Calculated properties

When InTi$_2$Hf [P4/mmm] is calculated with r²SCAN, the states at Fermi level with spin-orbit coupling is 0.81 per eV per atom. When AlAu$_2$Mg [Fm-3m] is calculated with r²SCAN, the states at Fermi level with spin-orbit coupling is 0.25 per eV per atom. We ran r²SCAN on AuCo$_6$Y$_{12}$ [Im-3] and found that its states at Fermi level with spin-orbit coupling is 0.86 per eV per atom. When Sc$_3$MnTl$_3$S$_8$ [R-3m] is calculated with r²SCAN, the states at Fermi level with spin-orbit coupling is 0.03 per eV per atom. When Sn$_4$AuNiSr$_2$ [Amm2] is calculated with r²SCAN, the states at Fermi level with spin-orbit coupling is 0.37 per eV per atom. We ran r²SCAN on Ta2Fe3Ga [P63/mmc] and found that its states at Fermi level with spin-orbit coupling is 0.64 per eV per atom. We ran r²SCAN on Ca3Ta3VN8 [R-3m] and found that its states at Fermi level with spin-orbit coupling is 0.29 per eV per atom and its cohesive energy with spin-orbit coupling is 6.12 eV/atom. When HgCu$_2$O$_3$ [Pmmn] is calculated with r²SCAN, the states at Fermi level with spin-orbit coupling is 0.013 per eV per atom. When RhHf$_6$Te$_2$ [P-62m] is calculated with r²SCAN, the states at Fermi level with spin-orbit coupling is 0.52 per eV per atom. When Mg4In4Sn [I4/mmm] is calculated with r²SCAN, the states at Fermi level with spin-orbit coupling is 0.37 per eV per atom. We ran r²SCAN on CuIr$_2$La$_2$ [Immm] and found that its states at Fermi level with spin-orbit coupling is 0.59 per eV per atom and its cohesive energy with spin-orbit coupling is 5.48 eV/atom. When Zn4Ga4Sn [C2/m] is calculated with r²SCAN, the states at Fermi level with spin-orbit coupling is 0.31 per eV per atom. When Mg2PdBi [Pmma] is calculated with r²SCAN, the states at Fermi level with spin-orbit coupling is 0.38 per eV per atom. We ran r²SCAN on Au$_2$Ag [Immm] and found that its states at Fermi level with spin-orbit coupling is 0.26 per eV per atom. When AlGaAuCa [Cmc2$_1$] is calculated with r²SCAN, the states at Fermi level with spin-orbit coupling is 0.27 per eV per atom. When Y3Cu6Sn5 [Immm] is calculated with r²SCAN, the states at Fermi level with spin-orbit coupling is 0.26 per eV per atom. When Ir$_4$Ca$_3$Si$_4$ [I-43m] is calculated with r²SCAN, the states at Fermi level with spin-orbit coupling is 0.42 per eV per atom and the cohesive energy with spin-orbit coupling is 5.53 eV/atom. When UCuNaSe$_4$ [P2$_1$/m] is calculated with r²SCAN, the states at Fermi level with spin-orbit coupling is 0.19 per eV per atom. When HfTiSi4 [Amm2] is calculated with r²SCAN, the states at Fermi level with spin-orbit coupling is 0.19 per eV per atom and the cohesive energy with spin-orbit coupling is 5.42 eV/atom. When AuSrSi [P2$_1$3] is calculated with r²SCAN, the states at Fermi level with spin-orbit coupling is 0.21 per eV per atom. When the Ti-Cr-Ir compound Ti$_2$CrIr [P4/mmm] is calculated with r²SCAN, the states at Fermi level with spin-orbit coupling is 0.47 per eV per atom and the cohesive energy with spin-orbit coupling is 5.34 eV/atom. We ran r²SCAN on Sn$_2$Ga$_2$Sr$_2$Ba [Immm] and found that its states at Fermi level with spin-orbit coupling is 0.28 per eV per atom. When La3Ir2Al4 [C2/m] is calculated with r²SCAN, the states at Fermi level with spin-orbit coupling is 0.63 per eV per atom and the cohesive energy with spin-orbit coupling is 5.00 eV/atom. We ran r²SCAN on CrHfGe [I4/mmm] and found that its states at Fermi level with spin-orbit coupling is 0.39 per eV per atom.